Crystal; Space group; Functional; Result
rhombohedral ordered In0.5Ga0.5S; #160; r2SCAN+rVV10; "calculated Kane energy of the transition across the least direct gap 2.33 eV; calculated height of the onset of absorption above the band gap 0.24 eV"
tetragonal LiMg2Pt2P2; #115; DFT-r2SCAN; "width of the hyperbolic range of photon energy 0.00 eV; chroma C* 8; lightness L* 66; redness a* -2; yellowness b* 7; least plasma energy over polarisations 4.43 eV"
cubic Mg3MnSe4; #215; r2SCAN+rVV10; "depth of the polar well 0.0 meV per atom; barrier to reversing the polarisation 0.0 meV per atom"
TaOs4; I4/m; DFT-r2SCAN; "density 21.07 g/cm³; energy above competing phases 112 meV/atom; cohesive energy 8.13 eV/atom; states at Fermi level 0.74 per eV per atom"
trigonal Mg3Ga4Se4S5; #164; DD-r2SCANH with spin-orbit coupling; calculated band gap 2.90 eV
tetragonal Sr2AlSn5; #123; DFT-r2SCAN; calculated band gap 0.00 eV
rhombohedral CrTh2TiN6; #146; DFT-r2SCAN; net moment 0.00 μB per atom
trigonal BaSr4CaO6; #156; a calculation of effective masses (r2SCAN on HSE06's structure, without spin-orbit coupling); "mean hole mass in r2SCAN 2.48 mₑ; density-of-states mass of the electrons 1.98 mₑ; electron mass in the lightest direction 0.56 mₑ; electron mass in the heaviest direction 6.33 mₑ; electrons' distance to the next band at their edge 0.99 eV; density-of-states mass of the holes 3.54 mₑ"
orthorhombic RbCu2TaS4; #57; r2SCAN with independent particles and HSE06's gap; absorption coefficient at 589 nm 0.00 per μm
rhombohedral GaGeS; #166; HSE06+D3; energy of formation -0.46 eV per atom
orthorhombic Li2Ge2O5; #37; DFT-r2SCAN; net moment 0.00 μB per atom
monoclinic Na2BeTiO4; #7; DFT-HSE06; calculated band gap 6.07 eV